First-principles data

[r2SCAN meta-GGA] (210)-oriented cubic LiAuAl surface in F-43m, #216: surface energy = 0.58 J/m²